First-principles data

Crystal	Space group	Functional	Modulus of elasticity in shear (isotropic) [GPa]	Isotropic Young's modulus [GPa]	Isotropic Poisson's ratio	Single-crystal elastic constant C11 [GPa]	Single-crystal elastic constant C12 [GPa]	Single-crystal elastic constant C13 [GPa]	measured
hcp Cd	No. 194	revPBE	10.1	27.7	0.365	62.1	38.1	24.8	shear modulus = 24 GPa (polycrystal, cast block, average over directions, torsion), Young's modulus = 55 GPa (298 K), Poisson's ratio = 0.3 (293 K, isotropic solid), C11 = 116 GPa (hexagonal, single crystal, 298 K), C12 = 39.5 GPa (hcp, single crystal, 300 K, adiabatic), C13 = 40.1 GPa (hcp, single crystal, 298 K)